Relaxed structures from a DFT study of In on Si's site next to In on Si's site in Si (Fd-3m)

They can include metastable forms and reference structures, such as a clean host or a free molecule. Learned potentials proposed many of the starting structures, and made any amorphous part.

A periodic cell (In2Si214), relaxed in HSE06:
216
Lattice="16.3327 0 0 0 0 16.3327 0 -16.3327 0" pbc="T T T"
Si 11.575 -15.653 0.669
Si 0.683 -15.65 0.681
Si 6.142 -15.645 0.688
Si 3.409 -12.921 0.684
Si 8.851 -12.929 0.676
Si 14.292 -12.936 0.669
Si 0.682 -10.204 0.684
Si 6.126 -10.205 0.683
Si 11.567 -10.212 0.676
Si 3.402 -7.481 0.692
Si 8.844 -7.487 0.683
Si 14.284 -7.503 0.688
Si 0.68 -4.767 0.686
Si 6.12 -4.763 0.692
Si 11.56 -4.77 0.684
Si 3.406 -2.041 0.686
Si 8.843 -2.043 0.684
Si 14.289 -2.044 0.681
Si 4.772 -14.284 2.038
Si 10.213 -14.291 2.03
Si 15.653 -14.288 2.036
Si 2.049 -11.551 2.034
Si 7.488 -11.568 2.039
Si 12.93 -11.574 2.03
Si 15.65 -8.85 2.038
Si 4.765 -8.842 2.046
Si 10.206 -8.85 2.039
Si 7.481 -6.126 2.046
Si 12.923 -6.133 2.038
Si 10.19 -3.41 2.034
Si 15.649 -3.405 2.042
Si 2.044 -0.678 2.042
Si 7.489 -0.679 2.038
Si 12.926 -0.681 2.036
Si 2.041 -6.119 2.053
Si 4.758 -3.402 2.053
Si 3.407 -15.643 3.393
Si 8.839 -15.645 3.385
Si 14.288 -15.649 3.396
Si 0.68 -12.902 3.374
Si 6.125 -12.922 3.403
Si 11.567 -12.929 3.392
Si 3.402 -10.196 3.407
Si 8.844 -10.205 3.401
Si 14.284 -10.2 3.385
Si 0.677 -7.493 3.395
Si 6.118 -7.479 3.409
Si 11.561 -7.486 3.403
Si 3.391 -4.752 3.422
Si 8.835 -4.763 3.407
Si 14.281 -4.768 3.393
Si 0.676 -2.037 3.399
Si 6.132 -2.038 3.395
Si 11.541 -2.041 3.374
Si 2.047 -14.248 4.72
Si 15.653 -11.541 4.735
Si 15.64 -6.143 4.746
Si 12.887 -3.408 4.72
Si 4.782 -0.669 4.746
Si 10.18 -0.681 4.736
Si 7.489 -14.284 4.755
Si 12.925 -14.287 4.754
Si 4.765 -11.558 4.762
Si 10.208 -11.569 4.756
Si 12.923 -8.85 4.755
Si 2.04 -8.836 4.77
Si 7.481 -8.842 4.762
Si 4.755 -6.116 4.772
Si 10.197 -6.126 4.762
Si 2.024 -3.385 4.784
Si 7.474 -3.402 4.77
Si 15.649 -0.678 4.756
Si 0.677 -15.586 6.059
Si 6.134 -15.643 6.12
Si 11.525 -15.646 6.082
Si 3.407 -12.92 6.12
Si 8.843 -12.921 6.118
Si 14.285 -12.886 6.082
Si 0.68 -10.202 6.121
Si 6.12 -10.196 6.125
Si 11.56 -10.205 6.118
Si 3.391 -7.467 6.137
Si 8.835 -7.481 6.125
Si 14.281 -7.495 6.12
Si 0.646 -4.776 6.113
Si 6.105 -4.752 6.137
Si 11.559 -4.768 6.12
Si 3.415 -2.007 6.113
Si 8.841 -2.041 6.121
Si 14.225 -2.038 6.059
Si 15.655 -14.225 7.419
Si 15.454 -3.497 7.392
Si 12.864 -0.684 7.42
Si 2.135 -0.482 7.392
Si 10.198 -14.286 7.476
Si 4.807 -14.248 7.48
Si 2.045 -11.562 7.482
Si 7.494 -11.551 7.479
Si 12.925 -11.56 7.476
Si 10.19 -8.855 7.479
Si 4.758 -8.836 7.487
Si 15.649 -8.847 7.484
Si 12.887 -6.168 7.48
Si 2.024 -6.104 7.504
Si 7.474 -6.119 7.487
Si 4.743 -3.385 7.504
Si 10.201 -3.406 7.483
Si 7.486 -0.678 7.484
Si 14.197 -15.558 8.649
In 0.884 -2.245 8.644
Si 3.468 -15.586 8.85
Si 8.847 -15.65 8.844
Si 0.683 -12.922 8.844
Si 6.153 -12.902 8.848
Si 11.551 -12.912 8.835
Si 3.406 -10.202 8.847
Si 8.843 -10.204 8.845
Si 14.289 -10.208 8.844
Si 11.541 -7.514 8.848
Si 8.841 -4.767 8.847
Si 14.225 -4.83 8.85
Si 11.561 -2.045 8.844
Si 0.676 -7.49 8.851
Si 6.132 -7.493 8.85
Si 3.415 -4.776 8.881
Si 6.128 -2.037 8.851
Si 7.491 -14.288 10.207
Si 12.918 -14.279 10.174
Si 2.108 -14.225 10.205
Si 10.2 -11.561 10.205
Si 15.656 -11.565 10.204
Si 4.792 -11.541 10.207
Si 7.489 -8.85 10.21
Si 12.926 -8.852 10.207
Si 2.044 -8.847 10.211
Si 10.18 -6.153 10.207
Si 4.782 -6.143 10.22
Si 15.649 -6.133 10.211
Si 12.864 -3.469 10.205
Si 7.486 -3.405 10.211
Si 4.772 -0.678 10.211
Si 10.204 -0.685 10.204
Si 2.135 -3.497 10.406
In 15.449 -0.477 10.411
Si 11.589 -15.67 11.551
Si 6.132 -15.649 11.572
Si 14.309 -12.95 11.551
Si 3.445 -12.886 11.575
Si 8.858 -12.936 11.568
Si 0.683 -10.208 11.571
Si 6.142 -10.2 11.576
Si 11.575 -10.219 11.568
Si 3.407 -7.495 11.579
Si 8.839 -7.503 11.576
Si 14.288 -7.493 11.572
Si 0.677 -4.83 11.635
Si 6.134 -4.768 11.578
Si 11.525 -4.806 11.575
Si 3.468 -2.038 11.635
Si 8.847 -2.044 11.571
Si 0.878 -15.558 11.663
Si 14.197 -2.24 11.663
Si 4.774 -14.287 12.935
Si 10.227 -14.303 12.918
Si 15.686 -14.279 12.942
Si 2.051 -11.56 12.935
Si 7.497 -11.574 12.93
Si 12.942 -11.588 12.918
Si 4.772 -8.85 12.937
Si 10.213 -8.858 12.93
Si 15.653 -8.853 12.934
Si 7.489 -6.133 12.937
Si 12.925 -6.135 12.935
Si 10.199 -3.412 12.935
Si 7.491 -0.681 12.934
Si 12.918 -0.715 12.942
Si 2.047 -6.169 12.973
Si 15.655 -3.469 12.996
Si 4.807 -3.408 12.973
Si 2.108 -0.684 12.996
Si 8.858 -15.653 14.285
Si 14.309 -15.67 14.271
Si 3.445 -15.646 14.335
Si 0.692 -12.912 14.309
Si 6.135 -12.929 14.293
Si 11.578 -12.939 14.282
Si 3.409 -10.205 14.3
Si 8.851 -10.212 14.293
Si 14.292 -10.219 14.285
Si 0.68 -7.514 14.319
Si 6.125 -7.486 14.299
Si 11.567 -7.496 14.292
Si 3.407 -4.768 14.301
Si 8.843 -4.77 14.3
Si 14.285 -4.806 14.335
Si 11.551 -2.053 14.309
Si 0.683 -2.045 14.299
Si 6.153 -2.041 14.319
Si 7.497 -14.291 15.647
Si 12.942 -14.303 15.633
Si 10.214 -11.576 15.646
Si 12.93 -8.858 15.647
Si 2.051 -14.286 15.662
Si 4.772 -11.569 15.652
Si 15.655 -11.562 15.66
Si 2.048 -8.855 15.67
Si 7.488 -8.85 15.654
Si 15.653 -6.153 15.68
Si 4.765 -6.126 15.663
Si 10.208 -6.133 15.652
Si 2.045 -3.406 15.659
Si 7.494 -3.41 15.67
Si 12.925 -3.412 15.661
Si 4.792 -0.681 15.68
Si 10.2 -0.684 15.66
Si 15.656 -0.685 15.656
